DFT (PBEsol) predicts that Ta on In's site in ZnInGaO4 (R3m) (ordered model, charge +2) (remark: its small supercell probably lowers the symmetry) has an on-site spring constant k_min of tantalum in the most compliant direction of 16.2 eV/Å², an intermediate principal on-site spring constant k_mid of tantalum of 26.6 eV/Å² and an on-site force constant of Ta along the stiffest direction of 26.7 eV/Å².